Computed values

r²SCAN+D3(BJ) run on beta-InSe, nanosheet, thickness of 2 layers (remark: doubtful) finished: direction-averaged hole mass m_h (harmonic mean) = 3.405 m0
LDA+U run on W2CuLiNaO8 [P1] (remark: doubtful) finished: direction-averaged hole mass m_h (harmonic mean) = 1.213 m0
PBE+D3 run on GaSe [P-6m2], sheet, 1 layer finished: direction-averaged hole mass m_h (harmonic mean) = 2.989 m0
PBE+D3(BJ) run on Mg2SiSe6S [R3] (remark: doubtful) finished: direction-averaged hole mass m_h (harmonic mean) = 1.023 m0
LDA run on α-GeSe [Pnma], nanosheet, thickness of 3 layers (remark: doubtful) finished: direction-averaged hole mass m_h (harmonic mean) = 0.236 m0
r2SCAN run on LiCuAgTeS3I [P1] finished: direction-averaged hole mass m_h (harmonic mean) = 0.692 m0
PBEsol run on Cd3Mg4O7 [C2/m] finished: direction-averaged hole mass m_h (harmonic mean) = 1.196 m0
PBEsol run on Cd2Y2RbCsN4 [P222] finished: direction-averaged hole mass m_h (harmonic mean) = 1.108 m0, highest Gamma-point phonon wavenumber of the calculated cell = 541.6 cm^-1